Q: What does DFT (PBEsol) give for lead zirconium titanium oxide (Pb3ZrTi2O9) (No. 6) ((001)-plane biaxial strain: +3.6%)?
A: The hole effective mass mh* harmonically averaged over directions is 0.609 m_e, the energy relative to the unstrained structure is 18.67 meV/atom and the avg. in-plane stress (+ = tension) is 6.161 GPa.

Q: What does r2SCAN+D3(BJ) give for rubidium gold selenide (Rb5AuSe3) (No. 189) (fixed Rb5AgSe3 cell)?
A: The conduction-band effective mass is 0.30 m_e.

Task: estimate the DFT (PBEsol) result for intermetallic Fe2Co3Ga (No. 123) ((100)-plane biaxial strain: -3%).
Answer: cell parameter along the c axis 8.126 Å, theoretical density 9.073 g/cm³, mean nearest-neighbour (NN) spacing 2.413 Å, shortest Ga–X distance (X in the first shell) 2.453 Å, longest center-to-vertex distance in the Ga coordination polyhedron 2.453 Å and relative change in the (100) interplanar spacing 4.175 %

Q: What does PET-MAD-S 1.6 (machine-learned potential) give for ordered AlAs0.5Sb0.5 (No. 160) ([11-20] axis strained uniaxially by -2%) (remark: without LO-TO splitting)?
A: The highest Γ-point phonon frequency is 355 cm⁻¹.

Task: estimate the DFT (PBEsol) result for CuPt-ordered In0.5Ga0.5Sb ((0001)-plane biaxial strain: -1%).
Answer: relative change in the (0001) interplanar spacing 0.557 %

Task: estimate the PW91 result for MgNiO2 (R-3m) (+2.4% biaxial strain in the (0001) plane, other dimensions held).
Answer: conduction-band effective mass 1.84 m_e

Q: What does DFT (PBEsol) give for ordered LiCl0.75Br0.25 (No. 12) ((010)-plane biaxial strain: +2.4%) (remark: doubtful)?
A: The hole effective mass mh* harmonically averaged over directions is 0.961 m_e.

Task: estimate the DFT (PBEsol) result for MnP-type NiSi (Pnma) (+0.8% biaxial strain in the (001) plane).
Answer: DOS within ~0.2 eV of EF 0.258 states/eV per atom, energy relative to the unstrained structure 1.413 meV/atom and avg. in-plane stress (+ = tension) 2.381 GPa